First-principles data

(01-11) Sn$_2$Ba surface [P-3m1, No. 164] / r2SCAN meta-GGA / work function: 3.69 eV
(116) Tc$_2$Nb surface [I4/mmm, No. 139] / r2SCAN meta-GGA / work function: 4.04 eV
W2B [I4/mcm], (001) surface / DFT (PBEsol) / work function: 5.09 eV
(102) Sn$_5$Pd$_4$Fe$_2$Ti$_2$Zr$_3$ surface [P4$_2$/nmc, No. 137] / r2SCAN meta-GGA / work function: 4.08 eV
(001) Rh$_2$Mn$_2$H surface [Cmce, No. 64] / r2SCAN meta-GGA / work function: 4.54 eV
(001) Sn$_2$Nb$_{15}$Mg$_3$ surface [P-4m2, No. 115] / r2SCAN meta-GGA / work function: 3.93 eV
(201) AlCo$_4$La surface [Cmmm, No. 65] / r2SCAN meta-GGA / work function: 3.57 eV
(11-22) Mn$_3$Mo$_2$Si surface [P6$_3$/mmc, No. 194] / r²SCAN+rVV10 / work function: 4.22 eV
BaYCu$_{2}$O$_{5}$ [P4/mmm, No. 123], (101) face / r2SCAN meta-GGA / work function: 3.90 eV
(101) Mn$_4$VB$_3$ surface [I4/mcm, No. 140] / r2SCAN meta-GGA / work function: 4.43 eV
(01-12) ordered Ba$_{0.5}$Sr$_{0.5}$Ge$_2$ surface [P-3m1, No. 164] / r2SCAN meta-GGA / work function: 3.54 eV
(031) Bi$_3$Co surface [P2$_1$/c, No. 14] / r²SCAN+rVV10 / work function: 3.95 eV
(001) Cu$_3$Ir$_{18}$Ta$_{19}$ surface [P4/nmm, No. 129] / r2SCAN meta-GGA / work function: 4.25 eV
(01-13) Al$_2$YSi$_2$ surface [P-3m1, No. 164] / r2SCAN meta-GGA / work function: 4.19 eV
(10-10) ReB2-type manganese diboride surface / r2SCAN meta-GGA / work function: 4.13 eV; vs lab value: MnB2 (P6/mmm): work function 4.14 eV (thermionic emission)
Pd2Si [P-62m], (10-10) surface / r2SCAN meta-GGA / work function: 4.68 eV; vs lab value: Pd2Si (P-62m): work function 5.1 eV
(0001) Ru$_3$Ba$_4$O$_{12}$ surface [R-3m, No. 166] / r2SCAN meta-GGA / work function: 4.06 eV
(111) RuFeMn$_2$ surface [I4/mmm, No. 139] / r2SCAN meta-GGA / work function: 4.29 eV
(001) Fe$_2$ZrGe$_2$ surface [I4/mmm, No. 139] / r2SCAN meta-GGA / work function: 3.60 eV
(331) InMnPd$_2$ surface [Fm-3m, No. 225] / r2SCAN meta-GGA / work function: 4.25 eV
(100) NiAgRbF$_6$ surface [F-43m, No. 216] / r²SCAN+U / work function: 6.94 eV
(11-20) Ga$_2$Ir$_3$Mn surface [P-3m1, No. 164] / r2SCAN meta-GGA / work function: 5.01 eV
(010) iron monosilicide surface [C2/m, No. 12] / r2SCAN meta-GGA / work function: 4.97 eV
(011) HfAsSe surface [Immm, No. 71] / r²SCAN+D4 / work function: 5.01 eV
(001) Ti$_4$ON$_4$ surface [Cmcm, No. 63] / r2SCAN meta-GGA / work function: 4.11 eV
(100) Sc$_5$Si$_2$Bi$_2$ surface [Cmce, No. 64] / r²SCAN+rVV10 / work function: 4.39 eV
(013) Th$_2$MnN$_3$ surface [Immm, No. 71] / DFT (PBEsol) / work function: 3.41 eV
(103) InZnV$_6$ surface [P4/mmm, No. 123] / r2SCAN meta-GGA / work function: 3.98 eV
Zr2NiAs2 [P63/mmc], (10-13) surface, no spin / r2SCAN meta-GGA / work function: 4.13 eV
(110) Co$_2$MoTiGe$_2$ surface [I-42d, No. 122], no spin / r²SCAN+rVV10 / work function: 4.46 eV
Co15Ni2Pd [P-31m], (2-1-12) surface / r2SCAN meta-GGA / work function: 4.97 eV
(118) Be$_{13}$Si$_3$B$_6$C$_2$ surface [P-4m2, No. 115] / r2SCAN meta-GGA / work function: 4.75 eV